Q: What does r²SCAN+rVV10 give for the reaction O-SiMeCl2* + NH3 → O-SiMeCl(NH2)* + HCl (co-reactant's ligand exchange; following O-H* + SiMeCl3 → O-SiMeCl2* + HCl; the grafted Si is bonded to one O of the surface) on α-cristobalite SiO2(101) with a single-silanol density of 4.9 nm⁻² (lateral cell size 1.63 nm²)?
A: The highest occupied level of the slab (before the step, relative to vacuum) is -7.94 eV, the lowest unoccupied level of the slab (before the step, relative to vacuum) is -1.35 eV, the highest occupied level of the slab (after the step, with any gaseous product gone, relative to vacuum) is -7.38 eV and the lowest unoccupied level of the slab (after the step, with any gaseous product gone, relative to vacuum) is -1.36 eV.